Calculated properties

With HSE12, we obtain for SiGe [C2/m] (under 2 GPa) a calculated E_g^dir of 1.595 eV.
With PBE0-1/3+SOC, we obtain for Pb4SnS5 [C2/m] (remark: doubtful: differences from other cells or methods may come from unequal k-meshes, smearings or other settings) a calculated E_g^dir of 1.055 eV.
With GW (G0W0 from PBEsol), we obtain for C2I4S2 [P21/c] a calculated E_g^dir of 2.466 eV.
Calculations on MgCd3Te4 [P3m1] with HSE06 yield a calculated E_g^dir of 1.837 eV.